Simulation summary

With r²SCAN+rVV10, we obtain for one N2 molecule in borosilicate glass with four B to 15 Si (modelled as Si30B8O72) (at one cell's lowest site, centred 3.52 Å from the nearest atom of the undisturbed glass, closest contact N to O 3.24 Å, at rest) (remark: the glass is a bond-switching model) a Bader charge of the molecule of 0.00 e, a bond length in the molecule of 1.112 Å, a largest displacement of an atom of the glass of 0.03 Å and a strain energy of the glass of 0.00 eV. Calculations on the reaction Cu(hfac)(cod)* → Cu(cyclo[CCH2CH2CHCHCH2CH2CH])(hfac)* + H* on Al-terminated θ-CuAl2(001) precovered with 15.9 Al per nm² (1.83 nm² cell, cod: 1,5-cyclooctadiene, hfac: hexafluoroacetylacetonate) with harmonic transition-state theory on r²SCAN+rVV10//rev-vdW-DF2 (remark: the same calculation in rev-vdW-DF2 missed its lab check on clean surfaces' barriers; the surface itself rearranges; may be too fast, as any rise to the separated fragments isn't counted) yield a log10 of the forward rate constant in s⁻¹ (200 °C) of -2.1, a log10 of the forward rate constant in s⁻¹ (300 °C) of 0.4, a log10 of the forward rate constant in s⁻¹ (400 °C) of 2.2 and a log10 of the reaction probability per collision from the gas (300 °C) of 0.0. With r²SCAN+rVV10, we obtain for Co_5 on bare Si(100)-p(2×2) with tilted (buckled) dimers (lowest form found, unreacted with the surface) (remark: this method missed its lab check; an atom lies within the surface; rests on an intact structure that is metastable against reacting with the surface; the reference is hcp Co, though this method puts fcc lower) an energy per atom relative to the bulk metal of 0.59 eV. With ωB97X-D3(BJ), we obtain for the reactant complex of the gas-phase addition Mo((CH3)3CN)2Cl2 + CH3OH → Mo((CH3)3CNH)((CH3)3CN)(CH3O)Cl2 (singlet) a H-O distance (bond that the reaction breaks) of 0.97 Å, a H-O Mayer bond order (bond that the reaction breaks) of 0.92, a Mo-O distance (bond that the reaction forms) of 2.31 Å, a Mo-O Mayer bond order (bond that the reaction forms) of 0.33, a H-N distance (bond that the reaction forms) of 3.31 Å and a H-N Mayer bond order (bond that the reaction forms) of 0.00. With PBE0-D3(BJ)/SMD//B3LYP-D4, we obtain for the aqueous cleavage of the Hf-O bond of Hf(OH)3-OTi(OH)3 (a cluster model of doped or mixed HfO2) by HF2⁻ (3 further explicit waters, etchant at 1 mol/L, a path on which the metal first binds the new group) (remark: this method missed its lab check; includes the metal's uptake of water; the metal may hold too few waters; forms with a further bridge, which can be much lower, were left out) a Gibbs energy of the third intermediate relative to the separated reactants (with the bond whole and a new group other than water on the metal, 25 °C) of -75.9 kJ/mol. With ωB97M-V//ωB97X-D3(BJ), we obtain for the gas-phase abstraction Mo((CH3)3CN)2Cl2 + CH3 → Mo(CH3C(CH2)(CH3)N)((CH3)3CN)Cl2 + CH4 (remark: this method missed its lab check on activation energies) an activation enthalpy at 298 K (from separated reactants, doublet path) of 50.4 kJ/mol. With HSE06 ΔSCF on r²SCAN+rVV10 geometries, we obtain for an N atom (bonded to H and 2 C, and to Al of the surface; donating 2 H bonds to F) of intact adsorbed HNMe2 on AlN(0001), with three F for every four top Al atoms (coverage 1.00 per nm²) (remark: its lab check passed, but had no case like this; the slab has an unscreened polarization field; the slab's own field lowers the top's lines by roughly 0.55 eV against the substrate's; a bond of the surface opens) a core-level N 1s binding energy (from the vacuum level of the adsorbate-free surface, calibrated to one measured line) of 406.26 eV and a core-level N 1s binding-energy shift (relative to the substrate's own line) of 2.78 eV. Calculations on a free-standing HfO2 slab (parent phase: monoclinic P21/c, orientation: (001), cation layers: 6) (2×1 cell, bare, doped with 2 In for Hf and 1 O vacancy per 53 Å² cell, dopants in the middle layers) with LDA on r²SCAN+rVV10 geometries (remark: not checked against measurements) yield a solution energy (taking up bixbyite In2O3 and giving off monoclinic HfO2) of 1.043 eV per In and a magnitude of the change on doping in the vacuum-level step of 0.47 eV. Calculations on gaseous Nb(NMe2)4 (name: tetrakis(dimethylamido)niobium) with binary-encounter-Bethe (BEB) theory on G0W0 levels//ωB97X-D3(BJ) (remark: not checked against measurements) yield a total electron-impact ionization cross section at 50 eV of 40.6 Å², a total electron-impact ionization cross section at 70 eV of 42.5 Å², a total electron-impact ionization cross section at 100 eV of 41.0 Å², a total electron-impact ionization cross section at 200 eV of 32.3 Å², a total electron-impact ionization cross section at 500 eV of 18.8 Å² and a total electron-impact ionization cross section at 1000 eV of 11.4 Å². With r²SCAN+rVV10, we obtain for the reaction Hf* + 4 F* + 4 HNMe2(g) → Hf vacancy + Hf(NMe2)4(g) + 4 HF(g) at a top Hf atom (originally bonded to 6 F) on a-HfOF2 (1.39 nm² cell) (remark: this method missed its lab check on which materials etch; one site of one small amorphous model) an overall reaction energy per atom removed of 7.73 eV. Calculations on W on Ga's site with added H near the interface of amorphous Al2O3 on β-Ga2O3(-201) (0.3 Å into the β-Ga2O3 from interface 1) with HSE (remark: one site in one model; its depth differs with its charge) yield a net spin moment (charge state -2) of 0.00 μB. With LAK on r²SCAN geometries, we obtain for a Ga atom (bonded to 4 O; 3.82 Å from the defect) at interstitial H (charge +1; as a hydroxyl; nearest metals Ga at 2.4 Å, Zn at 2.5 Å, Ga at 3.0 Å, Ga at 3.1 Å and Ga at 3.2 Å) in amorphous Ga-Zn-O with Ga:Zn = 5:1 (remark: such values missed their lab check; a learned potential made the glass; the sign means little, as η is near 1) a quadrupole coupling C_Q of ⁷¹Ga of 16.8 MHz. Calculations on the addition reaction Cu(acac)(g) + CH4(g) → CuH(acac)(CH3)(g) (acac: acetylacetonate) with PBE0-D3(BJ) on a saddle from the learned potential OrbMol-v2 (remark: not checked against measurements; DFT didn't confirm this saddle) yield a transition-state electronic energy relative to the separated reactants (triplet path) of 354.1 kJ/mol. Calculations on a vacant oxygen site near the boundary between (11-20)-oriented ZnO and its amorphous Al2O3 overlayer (3.8 Å into the ZnO from interface 1, at a site bonded to 4 Zn, Fermi level at the VBM of ZnO, against O2 molecules) with HISS (remark: one site in one model; not checked against measurements) yield a formation energy (charge +2) of -0.14 eV, a formation energy (charge +1) of 2.48 eV and a formation energy (charge 0) of 4.47 eV. With r²SCAN on r²SCAN+rVV10 geometries, we obtain for reacted GaMe3 (split into CH3Ga (on Ta) and 2 × CH3 (on Ta)) on uncovered (110) face of tantalum (coverage 0.81 per nm²) (remark: other products may be lower) a work function with the adsorbate of 4.19 eV. Calculations on the reaction AsH3(g) → AsH2* + H* (dissociative adsorption) at two atoms of one trimer (bare As and bare As) on clean InAs(111)B-2×2 (1.92 nm² cell) with RPBE//r²SCAN+rVV10 (remark: r2SCAN+rVV10 missed its lab check on barriers) yield an activation barrier (from the adsorbed state) of 1.60 eV, a transition-state energy (relative to the separated reactants) of 1.78 eV and an overall barrier (largest rise from any state to a later one) of 1.78 eV. Calculations on In migration by the vacancy mechanism in ZrSi2 (space group Cmcm) (on Si's site, paired with a vacancy of Si, axes c < a < b) with optB86b-vdW on r²SCAN geometries (remark: the same calculation in r2SCAN missed its lab check) yield an activation energy of diffusion at a fixed vacancy concentration of 1.02 eV. With HSE06 on r²SCAN geometries, we obtain for 3C-SiC:Zn (F-43m, [Zn] = 1.5×10²¹ cm⁻³, 3.12% of C sites) (periodic array of neutral dopants, at the undoped r2SCAN lattice, no spin-orbit coupling) (remark: not checked against measurements) a magnetic moment per dopant of 2 μB, a magnetic moment on Zn of 0.40 μB and a magnetic moment on Zn's neighbors of 0.44 μB. With rev-vdW-DF2//r²SCAN+rVV10, we obtain for the reaction 1/2 Cl2(g) → Cl(surface) on W(110), with half a layer of O in threefold hollows (2×1), after adsorbing 14.2 Cl per nm² (1.13 nm² cell) (remark: r2SCAN+rVV10 missed its lab check; a rebuilt layer, which a real surface needn't reach) a mean reaction energy (from zero up to this coverage) of -1.41 eV and a mean reaction energy (from 10.6 per nm² up to this coverage) of -0.92 eV. Calculations on a free-standing (001) film of 6 cation layers cut from antipolar orthorhombic (Pbca) Hf0.5Zr0.5O2 (indexed on a 10.0 × 5.2 × 5.1 Å cell, Hf and Zr in alternate planes, at +3% biaxial strain, bare) with r²SCAN+rVV10 (remark: not checked against measurements; it may have no barrier to the lower form; only metastable; the k-mesh can miss a band edge) yield an ionisation energy (face with the higher vacuum level) of 8.10 eV, an ionisation energy (face with the lower vacuum level) of 7.94 eV, an electron affinity (face with the higher vacuum level) of 4.10 eV and an electron affinity (face with the lower vacuum level) of 3.93 eV. With GGA-PBEsol, we obtain for the band of the antisymmetric N-C stretch of CH3 bonded to N (mixed with the skeletal bend at Ga bonded to N and three O; one mode per cell) at the reacting site after the step SiMe3(NMe2) → SiMe3* + NMe2* on clean (010) surface of the β polymorph of Ga2O3 (1.4 nm² cell) (remark: not checked against measurements; the product may have lower forms) an infrared intensity (per cell, field normal to the surface) of 0.0 km/mol. With rev-vdW-DF2 on r²SCAN+rVV10 geometries, we obtain for the reaction Zr-O + NH3 → Zr-NH2 + H-O of one molecule with one Zr-O bond in amorphous Zr2Al2O7 (at one 2.17 Å bond picked as typical, with the attacked Zr bonded to 8 O, and the leaving O to 1 Al and 2 Zr at angles of 97° and 112° to the bond) (remark: barely checked against measurements; a learned potential made the glass; other bonds change too; probably about 0.2 eV too low, to judge by coupled cluster on molecules; the search is unsure in glasses with a metal; the attacked bond doesn't fully break) a transition-state energy (relative to the free gas and the empty glass) of 3.70 eV. Calculations on the reaction O-TaCl4* + H2 → O-TaHCl3* + HCl (co-reactant's ligand exchange; following O-H* + TaCl5 → O-TaCl4* + HCl; the grafted Ta is bonded to one O and one OH of the surface) on (101) face of α-cristobalite (SiO2) bearing 4.9 single silanols (≡Si–OH) per square nanometre (1.63 nm² cell) with transition-state theory on r²SCAN+rVV10 (remark: this method missed its lab check on barriers; the products lie above the transition state) yield a log10 of the rate of crossing the barrier in s⁻¹ (from the gas at 1 Torr, per free site, 100 °C) of -13.0, a log10 of the rate of crossing the barrier in s⁻¹ (from the gas at 1 Torr, per free site, 200 °C) of -9.2, a log10 of the rate of crossing the barrier in s⁻¹ (from the gas at 1 Torr, per free site, 300 °C) of -6.8 and a log10 of the rate of crossing the barrier in s⁻¹ (from the gas at 1 Torr, per free site, 400 °C) of -5.1. With harmonic transition-state theory on RPBE//rev-vdW-DF2, we obtain for decomposition of adsorbed Rh(CH2CHCH2)(CH2CHCH) to adsorbed Rh(CH2CHCH2) and adsorbed CH2CHCH on the Rh(100) surface a log10 of the forward rate constant in s⁻¹ (200 °C) of 11.6, a log10 of the forward rate constant in s⁻¹ (300 °C) of 11.8, a log10 of the forward rate constant in s⁻¹ (400 °C) of 12.0 and a log10 of the backward rate constant in s⁻¹ (300 °C, per site at unit coverages) of 11.7.